First-principles data

formula	symmetry	system	method	remark	result
gallium nitride GaN	-	neutral V_Ga center, +4.5% biaxial strain in the (0001) plane, 36-atom supercell	DFT (PBE)	-	average outward movement of the atoms coordinating the defect site 0.280 Å; largest displacement of a host atom 0.306 Å
titanium nickel silicide TiNiSi₂	Pmn2₁	(100) surface plane, slab thickness = 9.5 Å	r2SCAN meta-GGA	-	density of states within about 0.2 eV of the Fermi energy 0.440 states/eV per atom
ordered PbSn₂Se₁.₅Te₁.₅	P2/m	Bi_Pb center (next to 2 Se and 4 Te), 1 in every 4 substituted	rev-vdW-DF2	-	substitutional energy 0.92 eV
titanium nitride TiN	-	neutral Nᵢ center, 54-atom supercell, Ti-rich conditions	optB86b-vdW	doubtful: it includes the strain energy of another functional's geometry	formation energy 9.04 eV